DFT results

When monoclinic Nb2Cr2Mg2O9 [C2, no. 5] is calculated with DFT (r2SCAN), the magnetic moment is 0.53 μ_B/atom.
When orthorhombic Ni2Cs3O4 [F222, no. 22] is calculated with PBE+U, the magnetic moment is 0.06 μ_B/atom.
When rhombohedral Ni4Pt2Fe [R-3m, no. 166] is calculated with DFT (LDA), the magnetic moment is 0.83 μ_B/atom.
When cubic V4Mn3SrO12 [Im-3, no. 204] is calculated with DFT (PBE), the magnetic moment is 0.95 μ_B/atom.
We ran DFT (PBEsol) on cubic Rh2CuO4 (+1.5% [110] uniaxial strain) and found that its magnetic moment is 0.11 μ_B/atom.
When cubic NbFeCaPbO6 [F-43m, no. 216] is calculated with DFT (PBE), the magnetic moment is 0.50 μ_B/atom.
We ran DFT (PBEsol) on orthorhombic VW3Si5 [Imm2, no. 44] and found that its magnetic moment is 0.10 μ_B/atom.
We ran PBE+U on triclinic NbCr3O7 [P-1, no. 2] and found that its magnetic moment is 0.82 μ_B/atom.